First-principles data

PET-OMat-S (machine-learned potential) predicts that Ag1 Mg1 Ni2 Sc4 (R-3m) has a bulk elastic modulus of 78 GPa.

hybrid DFT (HSE06) predicts that HgCd2SSe2 (Imm2) has a bulk elastic modulus of 53 GPa.

PET-OMat-S (machine-learned potential) gives C2 Eu1 (C2/c) a bulk elastic modulus of 55 GPa.

DFT (PBEsol) gives Au4Ag3 (Immm) a bulk elastic modulus of 151 GPa.

hybrid DFT (HSE06) predicts that Ba1 Ca1 La1 Sr1 Te4 (P2/m) has a bulk elastic modulus of 40 GPa.

PET-OMAD-S+D3(BJ) (machine-learned potential) gives Be2 Hg1 Se3 (Cc) a bulk elastic modulus of 70 GPa.

SevenNet-0 (machine-learned potential) predicts that C2 Cu1 K1 (P4/mmm) has a bulk elastic modulus of 32 GPa.

EAM (force field) gives Al1 Mo3 (Immm) a bulk elastic modulus of 168 GPa.

PET-OMat-S (machine-learned potential) gives TbPtP (F-43m) a bulk elastic modulus of 118 GPa.

DFT (PBEsol) gives Sr2ZrSnO6 (C2/m) (on the lattice of Sr2ZrTiO6) a bulk elastic modulus of 202 GPa.

DFT (r2SCAN) predicts that Mn3 Pt5 (P4/mmm) (remark: not the ground state) has a bulk elastic modulus of 195 GPa.

MACE-MPA-0 (machine-learned potential) predicts that Ag5 Pd3 (P2/m) has a bulk elastic modulus of 106 GPa.